Simulation summary

Q: What does r2SCAN+SOC give for Sc4AgZn in No. 123?
A: The electronic DOS in a window of about ±0.2 eV centered on the Fermi energy is 1.476 states/eV per atom.

Task: estimate the hybrid DFT (HSE06) result for a neutral Ga-on-As antisite (next to 3 Al and 1 Ga) in GaAl7As4Sb4 in No. 146 (32 atoms per supercell, pure elements as reference) (remark: doubtful: it includes the strain energy of another functional's geometry).
Answer: ΔEf 1.74 eV

Q: What does hybrid DFT (HSE06) give for N on the O site (site 2 of 5) in silicon(IV) oxide in No. 36 (1 out of 16)?
A: The a-axis lattice constant is 8.753 angstrom, the lattice parameter b is 10.25 angstrom, the c-axis lattice parameter is 8.759 angstrom, the avg. dopant–NN distance (2 neighbors) is 1.702 angstrom and the change in cell volume per atom is -0.158 %.

Q: What does hybrid DFT (HSE06) give for Cs3Ag2Cl3Br2 in No. 69?
A: The theoretical largest spacing between adjacent energy levels near the Fermi level is 3.007 eV and the theoretical HOMO-LUMO gap is 3.007 eV.